Calculations on triclinic C₁₈H₁₃Cl₂N₃OS (P-1, triclinic) with r2SCAN+rVV10 yield an electron occupation of the 2p subshell per nitrogen atom of 3.3, a mean energy of the filled nitrogen 2p states measured from the valence band edge of -5.18 eV, an electron occupation of the 3p subshell per sulfur atom of 3.8, a mean energy of the filled sulfur 3p states measured from the valence band edge of -4.45 eV, an electron occupation of the 3p subshell per chlorine atom of 5.1 and a mean energy of the filled chlorine 3p states measured from the valence band edge of -3.71 eV. Calculations on tetragonal rubidium tetrafluoroaurate(III) (I4/mcm, tetragonal) with r2SCAN yield an electron occupation of the 4p subshell per rubidium atom of 6.0, a mean energy of the filled rubidium 4p states measured from the valence band edge of -7.30 eV, an electron occupation of the 5d subshell per gold atom of 8.6, a mean energy of the filled gold 5d states measured from the valence band edge of -2.61 eV, an electron occupation of the 2p subshell per fluorine atom of 5.6 and a mean energy of the filled fluorine 2p states measured from the valence band edge of -2.54 eV. With r2SCAN+rVV10, we obtain for RbSnGeTe3 (Cmcm) an electron occupation of the 4p subshell per rubidium atom of 6.0, a normalized first moment of the occupied Rb 4p projected density of states about EF of -11.90 eV, an electron occupation of the 5s subshell per tin atom of 1.9, a normalized first moment of the occupied Sn 5s projected density of states about EF of -6.18 eV, an electron occupation of the 5p subshell per tin atom of 1.9 and an electron occupation of the 4s subshell per germanium atom of 1.6. With r2SCAN+rVV10, we obtain for BaSrGeSe4 (P21/m) an electron occupation of the 5p subshell per barium atom of 6.0, a mean energy of the filled barium 5p states measured from the valence band edge of -12.78 eV, an electron occupation of the 4s subshell per germanium atom of 1.2, a mean energy of the filled germanium 4s states measured from the valence band edge of -9.63 eV, an electron occupation of the 4p subshell per germanium atom of 2.3 and an electron occupation of the 4p subshell per selenium atom of 4.9. With r2SCAN+rVV10, we obtain for triclinic Cs₄PdAs₂S₈ (P-1, triclinic) an electron occupation of the 4p subshell per arsenic atom of 2.8, an electron occupation of the 3p subshell per sulfur atom of 4.7 and a mean energy of the filled sulfur 3p states measured from the valence band edge of -1.96 eV. Calculations on Hf2Rh2SbAs (Pm) with r2SCAN yield an electron occupation of the 5p subshell per antimony atom of 3.6, a mean energy of the filled antimony 5p states measured from the valence band edge of -3.66 eV, an electron occupation of the 4s subshell per arsenic atom of 1.6, a mean energy of the filled arsenic 4s states measured from the valence band edge of -11.61 eV, an electron occupation of the 4p subshell per arsenic atom of 3.7 and a mean energy of the filled arsenic 4p states measured from the valence band edge of -3.73 eV. Calculations on monoclinic Ti₆RuGa₃ (P2₁/m, monoclinic) with r2SCAN yield an electron occupation of the 3d subshell per titanium atom of 2.9, a normalized first moment of the occupied Ti 3d projected density of states about EF of -1.59 eV, an electron occupation of the 4d subshell per ruthenium atom of 7.3, a normalized first moment of the occupied Ru 4d projected density of states about EF of -3.00 eV, an electron occupation of the 4s subshell per gallium atom of 1.2 and a normalized first moment of the occupied Ga 4s projected density of states about EF of -6.97 eV. With r2SCAN+U, we obtain for monoclinic Ca₃Co₃(AsO₄)₄ (P2₁/c, monoclinic) an electron occupation of the 3d subshell per cobalt atom of 7.2, a mean energy of the filled cobalt 3d states measured from the valence band edge of -2.57 eV, an electron occupation of the 4s subshell per arsenic atom of 0.5, a mean energy of the filled arsenic 4s states measured from the valence band edge of -8.78 eV, an electron occupation of the 4p subshell per arsenic atom of 1.2 and a mean energy of the filled arsenic 4p states measured from the valence band edge of -5.12 eV. Calculations on Be2CoF6 (C2/c) with r2SCAN+U yield an electron occupation of the 3d subshell per cobalt atom of 7.1, a mean energy of the filled cobalt 3d states measured from the valence band edge of -2.03 eV, an electron occupation of the 2p subshell per fluorine atom of 5.6 and a mean energy of the filled fluorine 2p states measured from the valence band edge of -4.02 eV. With r2SCAN+rVV10, we obtain for C11H11CaNO7 (P-1) an electron occupation of the 2p subshell per carbon atom of 2.5, a mean energy of the filled carbon 2p states measured from the valence band edge of -5.68 eV, an electron occupation of the 2p subshell per oxygen atom of 4.7, a mean energy of the filled oxygen 2p states measured from the valence band edge of -4.28 eV, an electron occupation of the 2p subshell per nitrogen atom of 2.8 and a mean energy of the filled nitrogen 2p states measured from the valence band edge of -5.06 eV. Calculations on tetragonal CePu₄O₁₀ (I4/mmm, tetragonal) with r2SCAN+U yield an electron occupation of the 5d subshell per cerium atom of 1.4, a mean energy of the filled cerium 5d states measured from the valence band edge of -3.40 eV, an electron occupation of the 4f subshell per cerium atom of 0.8, a mean energy of the filled cerium 4f states measured from the valence band edge of -1.74 eV, an electron occupation of the 6d subshell per plutonium atom of 1.3 and a mean energy of the filled plutonium 6d states measured from the valence band edge of -3.52 eV. With r2SCAN, we obtain for Cm4SiS3 (I4/mmm) a number of electrons in occupied 6d states per curium atom of 2.2, a number of electrons in occupied 5f states per curium atom of 7.1, a band center ε_5f − EF of occupied Cm states of -3.84 eV, an electron occupation of the 3p subshell per silicon atom of 2.9, a normalized first moment of the occupied Si 3p projected density of states about EF of -1.93 eV and an electron occupation of the 3p subshell per sulfur atom of 4.5. With r2SCAN+rVV10, we obtain for orthorhombic Fr₃NaCl₄ (Amm2, orthorhombic) an electron occupation of the 3p subshell per chlorine atom of 5.8 and a mean energy of the filled chlorine 3p states measured from the valence band edge of -0.47 eV. With r2SCAN+U, we obtain for Li4Co3Fe(PO4)4 (Pm) an electron occupation of the 2p subshell per oxygen atom of 5.1 and a mean energy of the filled oxygen 2p states measured from the valence band edge of -4.75 eV. With r2SCAN, we obtain for tetragonal Sc₃Si₂ (P4/mbm, tetragonal) an electron occupation of the 3d subshell per scandium atom of 1.9, a normalized first moment of the occupied Sc 3d projected density of states about EF of -1.60 eV, an electron occupation of the 3p subshell per silicon atom of 3.3 and a normalized first moment of the occupied Si 3p projected density of states about EF of -2.73 eV. With r2SCAN+rVV10, we obtain for monoclinic Rb₃YAs₂S₈ (P2₁, monoclinic) an electron occupation of the 4p subshell per rubidium atom of 6.0, a mean energy of the filled rubidium 4p states measured from the valence band edge of -10.01 eV, an electron occupation of the 4d subshell per yttrium atom of 1.7, an electron occupation of the 4s subshell per arsenic atom of 1.4, a mean energy of the filled arsenic 4s states measured from the valence band edge of -12.93 eV and an electron occupation of the 4p subshell per arsenic atom of 2.8.